[RPBE on r2SCAN geometries] La_i in amorphous Pd80Si20, relaxed from the largest voids, mean over sites (remark: not checked against measurements; a learned potential made the glass): solution energy (against bulk La) = -1.87 eV
[PBEsol on r2SCAN geometries] Co_i in amorphous Hf2Si2O5N2, charge +2, Fermi level at mid-gap, mean over cells' lowest sites (remark: not checked against measurements; a learned potential made the glass): solution energy (against bulk Co) = 2.16 eV, solution energy (against a free Co atom) = -3.66 eV
[optB86b-vdW on r2SCAN geometries] IrSi (space group Pnma), interstitial Ag (remark: not checked against measurements; it pushes an atom of Ir off its site): solution energy (against bulk Ag) = 2.68 eV
[PBEsol on r2SCAN geometries] WC (space group P-6m2), Ga on C's site, rich limits set by the pure elements or spontaneous vacancies, ignoring other compounds (remark: not checked against measurements): solution energy (W-rich, Ga from bulk Ga) = 5.32 eV, solution energy (C-rich, Ga from bulk Ga) = 5.81 eV
[r²SCAN] TaN (space group P-62m), interstitial Ga (remark: not checked against measurements; may not be converged with the cell's size; it pushes an atom of N off its site): solution energy (against bulk Ga) = 7.95 eV
[r²SCAN] Re (space group P6_3/mmc), Ca on a lattice site (remark: not checked against measurements; may not be converged with the cell's size): solution energy (against bulk Ca) = 4.09 eV
[PBEsol on r2SCAN geometries] Ni3Si (space group Pm-3m), Mg incorporated on the Ni sublattice (remark: not checked against measurements): solution energy (against bulk Mg and bulk Ni) = 0.94 eV
[HSE06 on r2SCAN geometries] extra Ni atom in OSG (SiCOH) in which one quarter of the bridges are CH2, charge 0, mean over cells' lowest sites (remark: not checked against measurements; the glass is a bond-switching model): solution energy (against a free Ni atom) = -0.85 eV
[PBEsol on rescaled r2SCAN geometries] HfB2 (space group P6/mmm), interstitial C, most stable site, C next to 2 B, C taken from CH4 with release of H2 (remark: not checked against measurements): solution energy (without zero-point energy) = 6.59 eV, solution energy (with zero-point energy from r2SCAN) = 6.09 eV
[r²SCAN] W (space group Pm-3n), bound vacancy–helium pair, the lowest of the inequivalent W sites, He next to 14 W, including the vacancy's formation, He taken from He gas (remark: not checked against measurements): solution energy (without zero-point energy) = 5.56 eV, solution energy (with zero-point energy) = 5.64 eV
[RPBE on r2SCAN geometries] Ti2N (space group P4_2/mnm), Ga incorporated on the Ti sublattice, rich limits set by the pure elements or spontaneous vacancies, ignoring other compounds (remark: not checked against measurements): solution energy (Ti-rich, Ga from bulk Ga) = 3.00 eV, solution energy (N-rich, Ga from bulk Ga) = 1.22 eV
[r²SCAN] IrO2 (space group P4_2/mnm), bound B–vacancy pair, with the vacancy on the O site,, B next to 3 O, host Ir displaced off the lattice sites, including the vacancy's formation, B taken from B2H6 with release of H2, removed O referred to the pure element (remark: not checked against measurements): solution energy (without zero-point energy) = 2.56 eV, solution energy (with zero-point energy) = 2.25 eV
[r²SCAN] Mo2C (space group Pbcn), Zr incorporated on the Mo sublattice, rich limits set by the pure elements or spontaneous vacancies, ignoring other compounds (remark: not checked against measurements): solution energy (Mo-rich, Zr from bulk Zr) = -0.94 eV, solution energy (C-rich, Zr from bulk Zr) = -1.20 eV
[PBEsol on r2SCAN geometries] Be_i in amorphous Ru50Zr50, relaxed from the largest voids, mean over sites (remark: not checked against measurements; a learned potential made the glass): solution energy (against bulk Be) = -0.62 eV
[PBEsol on r2SCAN geometries] In_i in amorphous LaAlO3, charge +3, Fermi level at mid-gap, mean over cells' lowest sites (remark: not checked against measurements; a learned potential made the glass): solution energy (against bulk In) = 0.94 eV, solution energy (against a free In atom) = -1.78 eV
[PBEsol on r2SCAN geometries] Ni_i in amorphous Al2SiO5, charge 0, mean over cells' lowest sites (remark: not checked against measurements; a learned potential made the glass): solution energy (against bulk Ni) = 2.26 eV, solution energy (against a free Ni atom) = -3.20 eV
[r2SCAN on r2SCAN+rVV10 geometries] SnO2 glass, one Kr atom, at one cell's lowest site, centred 2 Å from the nearest atom of the undisturbed glass, closest contact Kr to O 2.74 Å (remark: not checked against measurements; a learned potential made the glass; bonds of the glass change): solution energy (from the free gas, negative if bound) = 2.74 eV
[DD-PBE0 on r2SCAN geometries] Co_i in amorphous Ta2O5, charge 0, mean over cells' lowest sites (remark: not checked against measurements; a learned potential made the glass; charge or spin leaves the guest in some cells; an electronic state is unsure): solution energy (against a free Co atom) = -1.80 eV
[RPBE on r2SCAN geometries] WSi2 (space group I4/mmm), Sc incorporated on the W sublattice (remark: not checked against measurements; may not be converged with the cell's size): solution energy (against bulk Sc and bulk W) = 0.84 eV
[PBEsol on r2SCAN geometries] Sn_i in amorphous LaAlO3, charge +1, Fermi level at mid-gap, mean over cells' lowest sites (remark: not checked against measurements; a learned potential made the glass): solution energy (against bulk Sn) = 1.44 eV, solution energy (against a free Sn atom) = -2.13 eV
[HSE06 on r2SCAN geometries] Pt_i in amorphous Si2N2O, charge +1, Fermi level at mid-gap, mean over cells' lowest sites (remark: not checked against measurements; a learned potential made the glass; the guest binds to a flaw of the glass in some cells): solution energy (against a free Pt atom) = -2.01 eV
[r²SCAN] Mo2N (space group I41/amd), Sb on Mo's site (remark: not checked against measurements; the host's order may not be its lowest; the perfect host can distort, which makes this less sure; the ideal crystal is unstable in this method): solution energy (against bulk Sb and bulk Mo) = 2.86 eV
[RPBE on r2SCAN geometries] AlRh (space group Pm-3m), La incorporated on the Al sublattice, rich limits set by the pure elements or spontaneous vacancies, ignoring other compounds (remark: not checked against measurements): solution energy (Rh-rich, La from bulk La) = 1.38 eV, solution energy (Al-rich, La from bulk La) = 2.96 eV
[PBEsol on r2SCAN geometries] NbB2 (space group P6/mmm), interstitial Cr (remark: not checked against measurements; it pushes an atom of B off its site): solution energy (against bulk Cr) = 7.15 eV
[PBEsol on r2SCAN geometries] Pd2Si (space group P-62m), Nb on Pd's site, the lowest of the inequivalent sites, rich limits set by the pure elements or spontaneous vacancies, ignoring other compounds (remark: not checked against measurements): solution energy (Pd-rich, Nb from bulk Nb) = 0.98 eV, solution energy (Si-rich, Nb from bulk Nb) = -0.17 eV
[RPBE on rescaled r2SCAN geometries] AlNi3 (space group Pm-3m), interstitial P, most stable site, P next to 6 Ni, P taken from PH3 with release of H2 (remark: not checked against measurements; run without spin, though r2SCAN would give the crystal moments): solution energy (without zero-point energy) = 0.37 eV, solution energy (with zero-point energy from r2SCAN) = 0.24 eV
[r2SCAN+rVV10 on rescaled r2SCAN geometries] RuO2 (space group P4_2/mnm), interstitial P, most stable site, P next to 3 O, host Ru displaced off the lattice sites, P taken from PH3 with release of H2 (remark: not checked against measurements; run without spin, though r2SCAN would give the crystal moments): solution energy (without zero-point energy) = -0.23 eV, solution energy (with zero-point energy from r2SCAN) = -0.35 eV
[optB86b-vdW on r2SCAN geometries] W2C (space group P-31m), Hf incorporated on the W sublattice, rich limits set by the pure elements or spontaneous vacancies, ignoring other compounds (remark: not checked against measurements): solution energy (W-rich, Hf from bulk Hf) = -1.43 eV, solution energy (C-rich, Hf from bulk Hf) = -1.51 eV
[optB86b-vdW on r2SCAN geometries] Ta2AlC (space group P63/mmc), In on Ta's site (remark: not checked against measurements): solution energy (against bulk In and bulk Ta) = 3.55 eV
[RPBE on rescaled r2SCAN geometries] MoN (space group Pnma), bound Br–vacancy pair, with the vacancy on the Mo site,, Br next to 5 Mo and 6 N, host N displaced off the lattice sites, including the vacancy's formation, Br taken from HBr with release of H2, removed Mo referred to the pure element (remark: not checked against measurements; the defect's cell may have distorted, which slightly raises its energy; the small cell strains the trapped impurity, raising its energy): solution energy (without zero-point energy) = 6.86 eV, solution energy (with zero-point energy from r2SCAN) = 6.87 eV
[RPBE on rescaled r2SCAN geometries] RhSi (space group Pnma), bound S–vacancy pair, with the vacancy on the Rh site,, S next to 4 Si and 1 Rh, including the vacancy's formation, S taken from H2S with release of H2, removed Rh referred to the pure element (remark: not checked against measurements): solution energy (without zero-point energy) = 3.40 eV, solution energy (with zero-point energy from r2SCAN) = 3.32 eV
[RPBE on r2SCAN geometries] Ta2N (space group P-31m), Os incorporated on the N sublattice, the lowest of the inequivalent sites, rich limits set by the pure elements or spontaneous vacancies, ignoring other compounds (remark: not checked against measurements): solution energy (Ta-rich, Os from bulk Os) = 4.79 eV, solution energy (N-rich, Os from bulk Os) = 7.15 eV